BaScAgTe3 in Cmcm by DFT (PBEsol) → formation energy per atom -1.16 eV/atom
CuC2N2Se2 in P-1, on the lattice of CuC2N2S2 by rVV10 → lowest optical-branch frequency at the BZ center (negative for an imaginary mode) 48.17 1/cm
Pd2 Ta1 V1 in P4mm by DFT-LDA → DOS near E_F (about ±0.2 eV) 0.889 states/eV per atom, mean Fermi velocity ⟨v_F⟩ 2.889 10⁵ m/s
indium metal in Pm-3n by HSE06 hybrid DFT (remark: doubtful: the k-mesh, or the interpolation on it, may be too coarse) → DOS near E_F (about ±0.2 eV) 0.459 states/eV per atom